When C8H20N14Ni [P-1] is calculated with r2SCAN+rVV10, the V_zz(Ni) is 2.79 ×10²¹ V/m², the asymmetry parameter η of the Ni EFG tensor is 0.17, the size of the Ni NMR quadrupolar coupling C_Q is 10.9 MHz and the highest pure quadrupole resonance frequency of nickel is 5.49 MHz.

We ran r2SCAN+rVV10 on Sr3Ca2P3 [P63/mcm] and found that its V_zz(Sr) is -6.49 ×10²¹ V/m², its asymmetry parameter η of the Sr EFG tensor is 0.76, its size of the Sr NMR quadrupolar coupling C_Q is 47.9 MHz, its highest pure quadrupole resonance frequency of strontium is 7.59 MHz, its V_zz(Ca) is 0.33 ×10²¹ V/m² and its asymmetry parameter η of the Ca EFG tensor is 0.00.